We ran CCSD(T)//ωB97X-D3(BJ) on the gas-phase dissociative ionization e⁻ + WCp(CO) → WCp⁺ + CO + 2 e⁻ (remark: not checked against measurements; a ground state's spin is unsure) and found that its thermochemical threshold energy at 0 K is 8.51 eV.

When SiHCl2 adsorbed on Ru/Si-terminated CsCl-type RuSi(110) precovered with 6.2 CO per nm² (0.97 nm² cell) is calculated with r2SCAN+rVV10//rev-vdW-DF2 (remark: the same calculation in rev-vdW-DF2 missed its lab check on clean surfaces), the formation energy (against HCl(g), SiH4(g) and H2(g)) is -3.11 eV and the change in adsorption energy from the clean surface (positive if weaker) is 0.17 eV.

When the band of the scissor of NH2 bonded to Hf and Si (mixed with the scissor of NH2 bonded to Hf; 3 modes per cell) at the reacting site after the step N-HfCl2(NH2)* + NH3 → N-HfCl(NH2)2* + HCl (earlier: HfCl4 binds at N-H and loses Cl as HCl, then NH3 replaces the grafted group's Cl with NH2, releasing HCl) on β-Si3N4(0001) surface terminated with 6.0 NH2 and 6.0 NH per nm² (1.5 nm² cell) is calculated with PBEsol (remark: such values missed their lab check in r2SCAN+rVV10; the product may have lower forms), the harmonic wavenumber (intensity-weighted mean) is 1499 cm-1.

When a Si dangling bond (backed by three O) with added F near the interface of nitrided SiO2 on Si0.75Ge0.25(110) strained to Si (6.1 Å into the amorphous SiO2 from interface 1) is calculated with r2SCAN (remark: one site in one model; the site was built around H, so may be tight; a lower structure may be missing; not checked against measurements), the binding energy (positive if bound) relative to a free F atom (charge 0 before and after) is 7.04 eV, the binding energy (positive if bound) relative to a free F atom (Fermi level at the VBM of Si0.75Ge0.25) is 7.04 eV, the binding energy (positive if bound) relative to a free F atom (Fermi level at mid-gap of Si0.75Ge0.25) is 7.04 eV and the binding energy (positive if bound) relative to a free F atom (Fermi level at the CBM of Si0.75Ge0.25) is 7.04 eV.

When a wurtzite-type ZnO(0001) capacitor with V-terminated VN(111) electrodes at zero bias (8 cation planes thick, rock-salt VN strained to fit the film, single domain, at the interface that the polarization points toward) is calculated with r2SCAN+rVV10 (remark: not checked against measurements; an electrode reconstructed; an interface reacted; the film reconstructed here), the areal density of contacts from the film's O to the electrode's V is 33.3 per nm², the shortest length of contacts from the film's O to the electrode's V is 1.96 Å, the mean length of contacts from the film's O to the electrode's V is 1.99 Å, the areal density of contacts from the film's Zn to the electrode's V is 11.1 per nm², the shortest length of contacts from the film's Zn to the electrode's V is 2.89 Å and the mean length of contacts from the film's Zn to the electrode's V is 2.97 Å.

We ran r2SCAN+rVV10//rev-vdW-DF2 on the reaction Rh(Me-amd)(CO)2* → Rh(Me-amd)(CO)* + CO* on Rh(111) precovered with 10.2 O per nm² (1.57 nm² cell, Me-amd: N,N'-dimethylacetamidinate) (remark: the same calculation in rev-vdW-DF2 missed its lab check on clean surfaces' barriers; the slab's lower magnetic state isn't used) and found that its activation barrier from the adsorbed reactant is 0.53 eV, its energy of the transition state relative to the gas-phase reactant is -2.08 eV and its energy of the transition state less that on the clean surface, both relative to the gas is 1.87 eV.

When HCOOH* → HCOO* + H* on Ru(0001) already carrying 4.9 × 10¹⁴ C2H5/cm² (1.02 nm² cell) is calculated with r2SCAN+rVV10//rev-vdW-DF2 (remark: the same calculation in rev-vdW-DF2 missed its lab check on clean surfaces' barriers; the layer has a lower arrangement that the search missed; the search may have missed a lower arrangement of the layer; any barrier to entering the layer is left out), the energy of the transition state relative to the gas-phase reactant is -0.63 eV.

We ran PBEsol ΔSCF on r2SCAN+rVV10 geometries on a C atom (in C8H13Pt; bonded to 3 H and C) of the adsorbed product of the step Pt(MeCp)Me3 → Pt(MeCp)Me2* + Me* on clean (111) surface of copper (coverage 1.14 per nm²) (remark: not checked against measurements; the product may have lower forms; the hole is probably overscreened in this small cell; a charge-transfer final state, so the main line may lie higher) and found that its core-level C 1s binding-energy shift (relative to C bonded to 3 H and C in gaseous Pt(MeCp)Me3, after adding the adsorbate-free surface's work function) is -0.38 eV.

When C-on-N substitution near the Si3N4/polar GaN interfaces (3.9 Å into the GaN from interface 1, the Ga face, (0001), of GaN against Si3N4) is calculated with r2SCAN (remark: one site in one model; shallow levels aren't counted), the stable charge with the Fermi level at the VBM of GaN is 0.00 e and the stable charge with the Fermi level at the CBM of GaN is -1 e.

When the intermediate in the aqueous cleavage of the Si-N bond of SiF2-NH in the ring SiF2NH(SiH2NH) (a cluster model of silicon nitride) by OH⁻ (3 further explicit waters, etchant at 1 mol/L, associative path; at this point: adduct) is calculated with B3LYP-D4/C-PCM, the Si-N distance (bond to the leaving group) is 1.900 Å, the Si-O distance (new bond) is 1.676 Å and the angle between the new bond and the bond to the leaving group is 97 degrees.

We ran r2SCAN+rVV10 on aniline adsorbed on α-cristobalite SiO2(101) with 4.9 Si-H per nm² (coverage 0.61 per nm², intact) and found that its shortest hydrogen bond (N-H···O, from the adsorbate's H to the acceptor) is 2.24 Å.

We ran LAK on r2SCAN geometries on a Ga atom (bonded to 4 O; 2.43 Å from the defect) at interstitial H (charge +1; as a hydroxyl; nearest metals In at 2.4 Å, In at 2.4 Å, Ga at 2.4 Å, Zn at 2.6 Å and Zn at 3.2 Å) in non-crystalline In–Ga–Zn oxide with [In]:[Ga]:[Zn] = 3:1:2 (remark: such values missed their lab check; a learned potential made the glass) and found that its quadrupole coupling C_Q of ⁷¹Ga is 10.6 MHz.

We ran rev-vdW-DF2 on an ordered monolayer of the carboxylic acid C12H25NO2 (R-COOH → RCOO* + ½ H2, R = 11-aminoundecyl) on (110) face of bare tungsten (3.54 molecules per nm², 1 per cell) (remark: this kind of calculation missed its lab check; such tilts were far too large; a carboxylate has bent over, and binds through its carbon too) and found that its tilt of the tails from the surface normal is 52 degrees.

We ran CCSD(T)//ωB97X-D3(BJ) on the gas-phase conversion of BCl(OCH3)2 to B(OCH3)3 via protonolysis by CH3OH with release of HCl and found that its reaction enthalpy at 298 K is -46.0 kJ/mol.

When diffusion of niobium along the Σ3 (111)[1-10] symmetrical tilt grain boundary in body-centered cubic molybdenum is calculated with RPBE (remark: the same calculation in r2SCAN missed its lab check), the migration barrier of the pair of substitutional Nb and a vacancy on Mo sites (along [1-10]) is 1.33 eV, the migration barrier of the pair of substitutional Nb and a vacancy on Mo sites (along [11-2]) is 1.33 eV, the migration barrier of the Nb interstitial or interstitialcy (along [1-10]) is 1.91 eV and the migration barrier of the Nb interstitial or interstitialcy (along [11-2]) is 1.91 eV.

We ran r2SCAN on an O atom (of a hydroxyl; neighbours Zn at 2.04 Å (which has 5 O), Ga at 2.10 Å (5 O), Zn at 2.15 Å (5 O); H at 0.973 Å; 0.97 Å from the defect) at interstitial H (charge -1; as a hydroxyl; nearest metals Zn at 2.5 Å, Ga at 2.5 Å, Zn at 2.6 Å, Ga at 2.7 Å and Zn at 2.8 Å) in non-crystalline In–Ga–Zn oxide with [In]:[Ga]:[Zn] = 1:1:2 (remark: such values missed their lab check; a learned potential made the glass; metals trap two of the electrons, and in HSE06 such forms are almost never as stable as charge +1; includes a lasting rearrangement of the glass) and found that its quadrupole coupling C_Q of ¹⁷O is -5.81 MHz and its field-gradient asymmetry η is 0.48.